Computed values

GGA-PBEsol gives Na2C2PN [Pmm2] (remark: doubtful: the cell and its end members may not have kept one structure) a mixing enthalpy with respect to Pmmn NaCN and Pmmn NaCP of 76.85 meV/atom.